Simulation summary

Formula  Symmetry  System  Functional  Remark  Result
o-HfO2  Pca2_1, No. 29  C_O center, O site with Hf coordination number 3 and average bond distance 2.10 Å, supercell moment 0 μB for charge 0, 1 μB for charge -1, metastable atomic arrangement for charge -1  DFT-r2SCAN  a lower electronic state was found; such energies were too low in their lab check  vertical optical ionization energy, electron to the conduction band, initial charge state -1 3.90 eV; classical (Franck-Condon) emission energy for radiative hole capture at charge -1 1.04 eV
monoclinic ZrO2  -  Pt_Zr center, total magnetic moment 1 μB for q = -1 and 0 μB for q = -2, metastable configuration at q = -2  DFT-r2SCAN  one charge is never the lowest (negative U); such energies were too low in their lab check  vertical optical ionization energy, electron to the conduction band, initial charge state -2 2.12 eV